formula	space group	theory	volumetric mass density [g cm⁻³]	energy relative to competing phases [meV per atom]
NdSb3Te6	R-3m	HSE06+D3	6.67	66
Zn₃CoFe₈O₁₆	P4̄m2	r2SCAN+U	5.27	3